O–Si⁴⁺–O hop of S around site 112 (∠Si–O–Si = 148° and 144°) in a-SiO2 with one VO by HSE → reaction energy ΔE for the diffusion step 0.01 eV
O_ads on Ru(0001) covered with one monolayer of Rh and then dosed with 1000 L of O2 at 250 K by kinetic Monte Carlo on the mean of r2SCAN and BEEF-vdW (remark: a bulk oxide is more stable) → oxygen coverage θO 0.40 ML